Computed values

Within GGA-PBEsol, the (010) surface of Mg3Cd2O5 in Immm (4.4 Å film) is found to have a surface energy of 0.78 J/m2.